We ran PBEsol ΔSCF on r²SCAN+rVV10 geometries on a C atom (bonded to 3 H and Si; one of 3 alike) of intact adsorbed SiMe3Cl on clean Co(0001) (surface concentration Γ = 1.19 nm⁻²) (remark: its lab check passed, but had no case like this; at best metastable, as a reacted form is lower; the hole is probably overscreened in this small cell) and found that its C 1s core-level binding energy relative to E_F (calibrated against one experimental peak) is 284.30 eV.
We ran HSE06 ΔSCF on r²SCAN+rVV10 geometries on a C atom (bonded to 3 H and N; one of 2 alike) of intact adsorbed SiMe3(NMe2) on bare amorphous InGaZnO4 (coverage 0.86 per nm²) (remark: not checked against measurements; one small patch, and a learned potential made the glass) and found that its C 1s binding energy shift vs. C bound to 3 H and N in gas-phase DMATMS is 0.46 eV.
We ran r²SCAN + harmonic transition-state theory on near-interfacial V_O in an amorphous Al2O3/In3GaZn2O8 bilayer, both layers amorphous (0.4 Å into the amorphous In3GaZn2O8 from interface 1, total charge +2, reaction: H in the O vacancy + H on a nearby anion → the vacancy + H2) (remark: one path at one site in one model; only H's modes are counted; no tunnelling; not checked against measurements) and found that its k_f,H/k_f,D at 125 °C is 4.1, its k_f,H/k_f,D at 400 °C is 2.5, its kinetic isotope effect on the reverse rate constant, k_H/k_D, at 125 °C is 2.7 and its kinetic isotope effect on the reverse rate constant, k_H/k_D, at 400 °C is 2.2.
We ran LAK ΔSCF on r²SCAN geometries on a Ga atom (neighbours O at 1.86, 1.86 and 1.87 Å; H at 1.59 Å; nearest metal In at 3.06 Å; 1.59 Å from the defect) at an O vacancy holding one H (charge -1; as H on metal; the missing O was bonded to 1 In, 1 Ga and 1 Zn; nearest metals Ga at 1.6 Å, In at 2.2 Å, Zn at 2.9 Å, In at 3.3 Å and In at 3.5 Å) in amorphous In-Ga-Zn oxide (In:Ga:Zn = 5:1:6) (remark: not checked against measurements; a learned potential made the glass; it may ionize in a larger cell; metals trap two of the electrons, and in HSE06 such forms are almost never as stable as charge +1; without the cell's charged background, about 0.2 eV higher per unit of positive charge) and found that its Ga 2p core-level binding energy shift relative to the Ga average in the defect-free film is 0.04 eV.